Simulation summary

MACE-MPA-0 (machine-learned potential) run on MgHfGa2 (P4/mmm) finished: formation energy = -0.35 eV atom⁻¹